Computed values

1. CdZn₃S₂Te₂ (Amm2), Imm2 atomic arrangement: Stillinger-Weber (force field) energy relative to the Cmm2 order 1.229 meV/atom
2. ZrGe₂SiO₈ (Cmmm): AM05 (remark: doubtful: it includes the strain energy of another functional's geometry) energy relative to the Cmm2 order -16.72 meV/atom
3. titanium tin oxide (Ti₂Sn₃O₁₀) (Cmmm): PBEsol (remark: doubtful: it includes the strain energy of another functional's geometry) energy relative to the Cmm2 order -4.138 meV/atom